DFT results

[r²SCAN+rVV10] RbCaICl2 in P4/mmm: Bader volume averaged over Rb sites = 32.7 Å³, Bader volume averaged over Ca sites = 13.0 Å³, Bader volume averaged over I sites = 53.4 Å³, Bader volume averaged over Cl sites = 37.7 Å³
[r²SCAN] Ca2Pt2Bi in C2/c: Bader volume averaged over Ca sites = 13.9 Å³, Bader volume averaged over Pt sites = 28.7 Å³, Bader volume averaged over Bi sites = 30.7 Å³
[r²SCAN] NdNiSi2 in Cmcm: Bader volume averaged over Nd sites = 18.7 Å³, Bader volume averaged over Ni sites = 14.7 Å³, Bader volume averaged over Si sites = 17.7 Å³
[r²SCAN] Ca2RhIr3Si4 in P-4m2: Bader volume averaged over Ca sites = 12.4 Å³, Bader volume averaged over Rh sites = 19.4 Å³, Bader volume averaged over Ir sites = 25.6 Å³, Bader volume averaged over Si sites = 11.5 Å³
[r²SCAN] Sc2ZnSb in Amm2: Bader volume averaged over Sc sites = 13.1 Å³, Bader volume averaged over Zn sites = 25.7 Å³, Bader volume averaged over Sb sites = 34.2 Å³
[r²SCAN+rVV10] SrPb2P2 in R-3m: Bader volume averaged over Sr sites = 19.1 Å³, Bader volume averaged over Pb sites = 30.2 Å³, Bader volume averaged over P sites = 31.1 Å³
[r²SCAN] NaScS2 in R-3m: Bader volume averaged over Na sites = 9.0 Å³, Bader volume averaged over Sc sites = 10.1 Å³, Bader volume averaged over S sites = 30.7 Å³
[r²SCAN] BaCu4Si2 in I4/mcm: Bader volume averaged over Ba sites = 23.5 Å³, Bader volume averaged over Cu sites = 13.3 Å³, Bader volume averaged over Si sites = 18.1 Å³
[r²SCAN] Li3AmO4 in I4/mmm: Bader volume averaged over Li sites = 3.1 Å³, Bader volume averaged over Am sites = 14.2 Å³, Bader volume averaged over O sites = 14.4 Å³
[r²SCAN] BaPdCu2 in R3m: Bader volume averaged over Ba sites = 29.2 Å³, Bader volume averaged over Pd sites = 23.4 Å³, Bader volume averaged over Cu sites = 18.1 Å³
[r²SCAN+rVV10] Pr10C4Br15 in P-1: Bader volume averaged over Pr sites = 21.4 Å³, Bader volume averaged over C sites = 15.5 Å³, Bader volume averaged over Br sites = 38.3 Å³
[r²SCAN] La3BeTiS7 in P6_3: Bader volume averaged over La sites = 21.1 Å³, Bader volume averaged over Be sites = 2.0 Å³, Bader volume averaged over Ti sites = 9.4 Å³, Bader volume averaged over S sites = 27.8 Å³
[r²SCAN+rVV10] Ba7Bi3O2 in I4/mmm: Bader volume averaged over Ba sites = 29.5 Å³, Bader volume averaged over Bi sites = 59.2 Å³, Bader volume averaged over O sites = 16.6 Å³
[r²SCAN+rVV10] Tl2Sc2US6 in C2/m: Bader volume averaged over Tl sites = 30.7 Å³, Bader volume averaged over Sc sites = 10.2 Å³, Bader volume averaged over U sites = 19.2 Å³, Bader volume averaged over S sites = 29.5 Å³
[r²SCAN] CrMnAl24 in C2/m: Bader volume averaged over Cr sites = 19.1 Å³, Bader volume averaged over Mn sites = 20.7 Å³, Bader volume averaged over Al sites = 15.6 Å³
[r²SCAN] TiCrMnAl in F-43m: Bader volume averaged over Ti sites = 10.6 Å³, Bader volume averaged over Cr sites = 15.7 Å³, Bader volume averaged over Mn sites = 17.5 Å³, Bader volume averaged over Al sites = 11.5 Å³
[r²SCAN] Cu14GaSi in Amm2: Bader volume averaged over Cu sites = 11.5 Å³, Bader volume averaged over Ga sites = 12.2 Å³, Bader volume averaged over Si sites = 13.5 Å³
[r²SCAN] CaCu3O(PO4)3 in P2_1/m: Bader volume averaged over Ca sites = 12.2 Å³, Bader volume averaged over Cu sites = 8.2 Å³, Bader volume averaged over P sites = 2.8 Å³, Bader volume averaged over O sites = 14.1 Å³
[r²SCAN+rVV10] Tl3Sc3ZrTe8 in R-3m: Bader volume averaged over Tl sites = 31.3 Å³, Bader volume averaged over Sc sites = 11.9 Å³, Bader volume averaged over Zr sites = 15.4 Å³, Bader volume averaged over Te sites = 42.1 Å³
[r²SCAN] K3Na(SO3)2 in P-3m1: Bader volume averaged over K sites = 19.3 Å³, Bader volume averaged over Na sites = 8.3 Å³, Bader volume averaged over S sites = 14.9 Å³, Bader volume averaged over O sites = 16.4 Å³
[r²SCAN+rVV10] La6ScSe8 in Fm-3m: Bader volume averaged over La sites = 23.3 Å³, Bader volume averaged over Sc sites = 11.8 Å³, Bader volume averaged over Se sites = 35.2 Å³
[r²SCAN] ZrMoSi in Pmmn: Bader volume averaged over Zr sites = 15.2 Å³, Bader volume averaged over Mo sites = 16.1 Å³, Bader volume averaged over Si sites = 19.9 Å³
[r²SCAN+U] MgCrPuO6 in P-31c: Bader volume averaged over Mg sites = 4.5 Å³, Bader volume averaged over Cr sites = 7.1 Å³, Bader volume averaged over Pu sites = 13.4 Å³, Bader volume averaged over O sites = 12.3 Å³
[r²SCAN] Sc3Cu4Sn2Si2 in Immm: Bader volume averaged over Sc sites = 11.6 Å³, Bader volume averaged over Cu sites = 14.4 Å³, Bader volume averaged over Sn sites = 27.8 Å³, Bader volume averaged over Si sites = 18.4 Å³
[r²SCAN] V2MoCr in F-43m: Bader volume averaged over V sites = 11.2 Å³, Bader volume averaged over Mo sites = 17.7 Å³, Bader volume averaged over Cr sites = 12.9 Å³
[r²SCAN+rVV10] SrMnSb2 in P4/nmm: Bader volume averaged over Sr sites = 20.2 Å³, Bader volume averaged over Mn sites = 16.0 Å³, Bader volume averaged over Sb sites = 37.7 Å³
[r²SCAN] Mn2TaAl in P4/mmm: Bader volume averaged over Mn sites = 14.9 Å³, Bader volume averaged over Ta sites = 16.4 Å³, Bader volume averaged over Al sites = 11.7 Å³
[r²SCAN] Ba3Cu2Sn4 in C2/m: Bader volume averaged over Ba sites = 30.2 Å³, Bader volume averaged over Cu sites = 23.7 Å³, Bader volume averaged over Sn sites = 37.5 Å³
[r²SCAN] Ca2ZnIn in Fm-3m: Bader volume averaged over Ca sites = 15.5 Å³, Bader volume averaged over Zn sites = 32.4 Å³, Bader volume averaged over In sites = 42.7 Å³
[r²SCAN] Nb13Au3 in Pmmm: Bader volume averaged over Nb sites = 16.7 Å³, Bader volume averaged over Au sites = 23.1 Å³
[r²SCAN] Mn3Rh5 in Amm2: Bader volume averaged over Mn sites = 10.5 Å³, Bader volume averaged over Rh sites = 15.7 Å³
[r²SCAN] Sc2PtZn in Fm-3m: Bader volume averaged over Sc sites = 10.9 Å³, Bader volume averaged over Pt sites = 30.1 Å³, Bader volume averaged over Zn sites = 19.8 Å³